DFT results

Formula; Symmetry; Case; Theory; Remark; Result
Y3Rh2AuIn3; P31m; neutral Au-on-Rh antisite, 27-atom cell; TPSS; -; DOS near E_F (about ±0.4 eV) 0.618 states/eV per atom
Al23O36Rh; Cm, No. 8; -; r2SCAN; -; "calculated widest gap in the density of states around E_F 2.972 eV; calculated E_LUMO − E_HOMO 2.972 eV"
C5Ta3V2; -; (100) thin film, ~9 Å thick ({211} of the parent cubic lattice), outermost Ta replaced by Hf; v2-sregTM; -; DOS near E_F (about ±0.2 eV) 0.502 states/eV per atom
AgPt4; C2/m, No. 12; (001) facet, thickness t = 12.0 Å; TM; -; DOS near E_F (about ±0.2 eV) 1.456 states/eV per atom
AlGaIn2P4; Pc, No. 7; neutral indium antisite on the phosphorus site (In_P) (next to 1 Al, 2 Ga and 1 In), 32-atom cell, μ_i = μ_i(pure element); PBEsol+D3; doubtful: it includes the strain energy of another functional's geometry; defect formation enthalpy ΔH_f 2.4 eV
GeLiPdSc; F-43m, No. 216; (110) facet, thickness t = 6.6 Å; PET-OMat-S (machine-learned potential); -; surface energy per unit area 1.1 J/m²
CuIn5S4Se4; P-42m, No. 111; antimony-for-selenium substitution (Sb_Se), 1-in-8 replacement; r²SCAN+rVV10; -; ΔE_sub 1.9 eV
CoFeMn6; P4/mmm, No. 123; chromium-for-iron substitution (Cr_Fe), 1-in-4 replacement; PBEsol; doubtful; "cell length a 4.948 Å; cell length c 3.438 Å; ⟨d_NN⟩ (dopant site, 12-fold coordination) 2.487 Å; lattice volume change on a per-atom basis 0.607 %"